DFT results

V_Si near the interface of SiO2 on the 4H polytype of SiC, (1-100) face, distance to interface 1: 2.8 Å, within 4H-SiC, site coordination: 4 C | DFT-HSE06 (remark: one site in one model) | net spin magnetic moment in charge state -4: 0.00 μB | closest C–C distance across the vacancy at charge -4: 3.29 Å
interstitial H near the interface of nitrided SiO2 on Si(110), 5.1 Å from interface 2 in a-SiO2, bonded to 1 O for q = +1 and to 1 Si for q = -1 | DFT-HSE06 (remark: one site in one model; its depth differs with its charge) | net spin magnetic moment in charge state -1: 0.00 μB | shortest interatomic distance from the H atom to a bonded neighbour, Si, charge state -1: 1.482 Å | intrinsic atomic orbital (IAO) partial charge of H in charge state -1: -0.21 e
N_O + H near the interface of amorphous HfO2 on amorphous In2O3, 5.5 Å from interface 1 on the amorphous In2O3 side | DFT-HSE06 (remark: one site in one model; the passivant doesn't stay bonded at the defect) | net spin magnetic moment in charge state +6: 0.00 μB
near-interface Si vacancy with added H at HfO2 on Si(001), 3.1 Å deep in Si, interface 1, top HfO2/Si(001) interface | DFT-HSE06 (remark: one site in one model; the passivant doesn't stay bonded at the defect; the defect moves or rebonds away from this site; its depth differs with its charge) | net spin magnetic moment in charge state +1: 0.00 μB | shortest interatomic distance from the H atom to a bonded neighbour, O, charge state +1: 0.975 Å | intrinsic atomic orbital (IAO) partial charge of H in charge state +1: 0.37 e